{"formula": "Mo6SnSe8", "sg": "R-3", "case": "As substituting for Sn, 1 in 4", "xc": "DFT (PBEsol)", "density of states within about 0.4 eV of the Fermi energy [states/eV per atom]": 0.475}
{"formula": "AlRh2Ti", "sg": "I4/mmm, tetragonal", "xc": "DFT (r2SCAN)", "density of states within about 0.4 eV of the Fermi energy [states/eV per atom]": 0.373}
{"formula": "In5AlN5As", "sg": "P1", "case": "Zn substituting for In (site 3 of 5), 1 in 10", "xc": "DFT (LDA)", "density of states within about 0.4 eV of the Fermi energy [states/eV per atom]": 0.054}
{"formula": "Al2RhRu3Ti2", "sg": "Pmm2, orthorhombic", "case": "neutral titanium-on-ruthenium antisite (next to 2 Al and 6 Ti), periodic cell with 32 atoms", "xc": "DFT (PBEsol)", "density of states within about 0.4 eV of the Fermi energy [states/eV per atom]": 0.438}
{"formula": "Zr4Ni7Ge6", "sg": "Im-3m", "case": "neutral Zr vacancy, 34-atom cell", "xc": "HISS", "density of states within about 0.4 eV of the Fermi energy [states/eV per atom]": 0.492}
{"formula": "CoRhHfSc", "sg": "F-43m, cubic", "case": "iridium replacing rhodium, 1/8 substitution", "xc": "hybrid DFT (HSE06)", "density of states within about 0.4 eV of the Fermi energy [states/eV per atom]": 0.310, "DOS spin polarization near EF [%]": 59.78, "cell spin magnetic moment [μB]": 8.439, "largest local magnetic moment (spin contribution) [μB]": 1.716}
{"formula": "Al7Cu2Hf3", "sg": "C2/m, monoclinic", "case": "silver replacing copper, 1/6 substitution", "xc": "hybrid DFT (HSE06)", "density of states within about 0.4 eV of the Fermi energy [states/eV per atom]": 0.291}
{"formula": "NiPdTaTe3", "case": "neutral tellurium vacancy (next to 3 Pd and 1 Ta) in a sheet, periodic cell with 36 atoms", "xc": "DFT (PBEsol)", "density of states within about 0.4 eV of the Fermi energy [states/eV per atom]": 0.432}
{"formula": "W4VTiN6", "sg": "Pm, monoclinic", "xc": "DFT (r2SCAN)", "density of states within about 0.4 eV of the Fermi energy [states/eV per atom]": 0.426}
{"formula": "AgMgBa", "sg": "Fmmm, orthorhombic", "xc": "r2SCAN+rVV10", "density of states within about 0.4 eV of the Fermi energy [states/eV per atom]": 0.720}
{"formula": "La2RuSi", "sg": "R3m", "xc": "hybrid DFT (HSE06)", "remark": "doubtful: the average over energy may be far from the value at the Fermi level itself, and can even change the other way", "density of states within about 0.4 eV of the Fermi energy [states/eV per atom]": 0.814}
{"formula": "Sr2Rh4NiSb3", "sg": "C222", "xc": "DFT (r2SCAN)", "density of states within about 0.4 eV of the Fermi energy [states/eV per atom]": 0.707, "DOS spin polarization near EF [%]": -14.18, "largest local magnetic moment (spin contribution) [μB]": 0.800}